Calculated properties

Ba3Ti2SnO9 (Cm), on the lattice of Pb3Ti2SnO9; PBE (remark: doubtful); CBM effective mass: 1.88 m₀
HfZr3O8 (C222); PBEsol; CBM effective mass: 0.62 m₀